DFT results

a search for surface states (r2SCAN) run on ordered Sn₀.₂₅Ge₀.₇₅O₂ (Immm) (remark: may differ on a face or cut of like energy) finished: calculated band gap of the surface at the semilocal level = 1.70 eV
a search for surface states (r2SCAN+rVV10) run on AgMg₂InS₄ (Pmn2₁) finished: calculated band gap of the surface at the semilocal level = 2.12 eV
a search for surface states (r2SCAN) run on Ag2InBSe4 (I-4) finished: calculated band gap of the surface at the semilocal level = 0.94 eV
a search for surface states (r2SCAN) run on CuNbO₃ (Cmcm) (remark: a learned potential puts a cut that couldn't be used 0.24 J/m² lower; the crystal distorts in a learned potential) finished: calculated band gap of the surface at the semilocal level = 0.27 eV
a search for surface states (r2SCAN) run on Cu₃VSe₄ (P4̄3m) finished: calculated band gap of the surface at the semilocal level = 0.81 eV
a search for surface states (r2SCAN, from the crystal's gap and with no slab) run on AgIn₃As₂Se₂ (P4̄m2) (remark: with no slab calculated) finished: calculated band gap of the surface at the semilocal level = 0.00 eV
a search for surface states (r2SCAN) run on As4Se4 (P21/c) (remark: may differ on a face or cut of like energy) finished: calculated band gap of the surface at the semilocal level = 1.62 eV
a search for surface states (r2SCAN) run on Cu2BeSiTe4 (I-4) (remark: may differ on a face or cut of like energy; a learned potential puts a cut that couldn't be used 0.05 J/m² lower) finished: calculated band gap of the surface at the semilocal level = 0.00 eV
a search for surface states (r2SCAN) run on CdBe₄Te₅ (I4̄m2) (remark: may differ on a face or cut of like energy) finished: calculated band gap of the surface at the semilocal level = 1.93 eV
a search for surface states (r2SCAN) run on HgGeN₂ (Pna2₁) (remark: may differ on a face or cut of like energy; a narrow gap among heavy atoms, without spin-orbit coupling) finished: calculated band gap of the surface at the semilocal level = 0.34 eV
a search for surface states (r2SCAN) run on Be₂GeSiN₄ (I4̄) (remark: may differ on a face or cut of like energy) finished: calculated band gap of the surface at the semilocal level = 2.52 eV
a search for surface states (r2SCAN) run on ordered Ga₀.₈₇₅Al₀.₁₂₅Sb (F4̄3m) (remark: a narrow gap among heavy atoms, without spin-orbit coupling) finished: calculated band gap of the surface at the semilocal level = 0.50 eV